DFT results

r²SCAN+rVV10 predicts that monolayer TiOCl2 in the NbOI2 structure (fixed-cell uniform switching path, s the path length in the coordinates of every atom) (remark: not checked against measurements) has an energy change from the starting configuration at s = 0.08 Å of 9.6 meV per 8-atom cell, an energy change from the starting configuration at s = 0.15 Å of 53.1 meV per 8-atom cell, an energy change from the starting configuration at s = 0.23 Å of 109.5 meV per 8-atom cell, an energy change from the starting configuration at s = 0.34 Å of 27.8 meV per 8-atom cell and an energy change from the starting configuration at s = 0.46 Å of -2.0 meV per 8-atom cell.